Computed values

amorphous 1:1:2 indium-gallium-zinc oxide, O atom (bonded to 1 In and 3 Zn; 2.71 Å from the defect) at an O vacancy holding one H (charge -1; as H on metal; the missing O was bonded to 1 In, 1 Ga and 2 Zn; nearest metals Zn at 2.0 Å, Ga at 2.0 Å, In at 2.1 Å, Zn at 2.3 Å and Zn at 3.4 Å) / HSE06 on r2SCAN geometries (remark: such values missed their lab check; a learned potential made the glass; it may ionize in a larger cell; metals trap two of the electrons, and in HSE06 such forms are almost never as stable as charge +1) / quadrupole coupling C_Q of ¹⁷O 5.48 MHz
conversion of RhCl(CO)₂* + H* to Rh(CO)₂* + HCl* on the Si-terminated (011) slab of RhSi in the MnP structure (unit cell with b < a < c) / optB88-vdW//rev-vdW-DF2 (remark: this method puts whole depositions too far uphill) / reaction energy (each species adsorbed separately) 0.67 eV
F⁺ fragment ion production via e⁻ + GeF₃ → GeF₂ + F⁺ + 2e⁻ in the gas phase / PBE0-D3(BJ)//ωB97X-D3(BJ) (remark: not checked against measurements) / thermochemical threshold energy at 0 K 20.28 eV
amorphous Ga-Zn oxide (Ga:Zn = 5:1), O atom (bonded to 3 Ga; 3.59 Å from the defect) at interstitial H (charge -1; as a hydroxyl; nearest metals Zn at 2.4 Å, Ga at 2.4 Å, Ga at 2.9 Å, Ga at 3.1 Å and Ga at 3.6 Å) / LAK on r2SCAN geometries (remark: such values missed their lab check; a learned potential made the glass; metals trap two of the electrons, and in HSE06 such forms are almost never as stable as charge +1; includes a lasting rearrangement of the glass) / quadrupole coupling C_Q of ¹⁷O 5.77 MHz
clean molybdenum (110) surface, reaction Mo(NMe2)4 → C8H23MoN4* + H* (by C-H scission; Mo(NMe2)4 = tetrakis(dimethylamido)molybdenum) at a full inhibitor layer of butanethiol (bound by BuSH → C4H9S* + ½ H2; 5.9 per nm²), less one molecule per cell,, 1.54 nm² periodic slab, gas held at 10 Pa / transition-state theory on r2SCAN+rVV10 (remark: not checked against measurements; a higher saddle may lie on the way; a product has no bond to the surface, and might desorb; an unconfirmed saddle; with estimated vibrations) / log10 of the reverse rate constant in s⁻¹ (250 °C) -9.6
amorphous Ga2O3, O atom (neighbours Ga at 1.83 Å (which has 4 O), Ga at 1.93 Å (4 O), Ga at 2.02 Å (5 O); 2.38 Å from the defect) at an O vacancy (charge 0; the missing O was bonded to 4 Ga; nearest metals Ga at 1.4 Å, Ga at 2.0 Å, Ga at 2.1 Å, Ga at 2.2 Å and Ga at 3.4 Å) / LAK on r2SCAN geometries (remark: such values missed their lab check; a learned potential made the glass) / quadrupole coupling C_Q of ¹⁷O 6.06 MHz / field-gradient asymmetry η 0.30
the aqueous conversion of [Ge(C3H4O3)(OH)2(H2O)] (trigonal bipyramidal, singlet, ligand bound by 1 alcohol O and 1 carboxyl O) to [Ge(C3H5O3)(OH)3] (tetrahedral, singlet, ligand bound by 1 alcohol O, protonated at carboxyl O), balanced by liquid water; ligand, in any protonation state: L-lactate / r2SCAN-D4/SMD//B3LYP-D4 with no outer waters (remark: not checked against measurements) / standard Gibbs energy change at 25 °C 9.2 kJ/mol
bare W(110), reaction HfCp(NMe2)3 → Hf(C5H5)(NMe2)2* + NMe2* (HfCp(NMe2)3 = (cyclopentadienyl)tris(dimethylamido)hafnium) at a full inhibitor layer of iodoethane (bound by EtI → C2H4* + I* + ½ H2; 2.7 per nm²), 1.48 nm² cell, gas at 10 Pa / transition-state theory on r2SCAN+rVV10 (remark: not checked against measurements; the inhibitors move aside, over an unknown barrier; with estimated vibrations) / log10 of the prefactor of the reaction from the adsorbed state in s⁻¹ (250 °C) 8.2 / log10 of the rate constant of the reaction from the adsorbed state in s⁻¹ (250 °C) -12.3